Calculated properties

formula  symmetry  theory  V/N [Å³ per atom]
LuIn2GaN4  P3m1  GGA-PBEsol  14.7
V-Nb-Ru compound V₂NbRu  P4/mmm  GGA-PBEsol  14.0